DFT results

O-site H (H_O) in an amorphous InGaZnO₄ model cooled at 270 K/ps, H bound to Ga/Zn at 1.64/1.86 Å, q = +1, no O closer to H than the one at 2.52 Å by r²SCAN (remark: a learned potential made the glass; this method's wavenumbers just missed their lab check) => ω_max of H (harmonic) 1645 cm⁻¹, QB(H) -0.48 e
methylated a-SiO₂ slab modeling SiOCH, bearing 2.8 Si-CH₃ groups and 1.4 OH groups per nm², tricarbonyl(2,3-dimethylbutadiene)ruthenium adsorbed on a full inhibitor layer of (dimethylamino)trimethylsilane (bound by SiMe3(NMe2) + H* → SiC3H9* + C2H7N; 0.7 per nm²), cell footprint 1.45 nm², gas pressure set to 10 Pa by transition-state theory on optB88-vdW//r2SCAN+rVV10 (remark: not checked against measurements; one patch of a glass that a learned potential made; the slab may have a lower form; with estimated vibrations) => log10 of the equilibrium fractional coverage by the intact molecule at 250 °C, ignoring reactions -7.8